BEEF-vdW predicts that rhombohedral As1 Ga1 S1 Zn1 [R3m, no. 160] has a V/N of 22 Å³ per atom.